First-principles data

At the r2SCAN+rVV10 level, orthorhombic SrAlAs [Pnma] shows a σ_abs/V for a small spherical nanoparticle in water at λ = 400–700 nm of 9.3 μm²/μm³ and a σ_abs/V for a small spherical nanoparticle in water at λ = 700–1350 nm of 3.9 μm²/μm³.
According to r2SCAN, monoclinic MgInSn4 [C2/m] has a σ_abs/V for a small spherical nanoparticle in water at λ = 400–700 nm of 7.3 μm²/μm³ and a σ_abs/V for a small spherical nanoparticle in water at λ = 700–1350 nm of 1.6 μm²/μm³.